Calculated properties

Compound; Symmetry; Theory; Result
TiEuNaO4; P4/nmm, No. 129; DFT-r2SCAN; heat of formation -2.99 eV atom⁻¹
HgLiNaO2; P4/nmm, No. 129; DFT-r2SCAN; V/N 14.6 Å^3/atom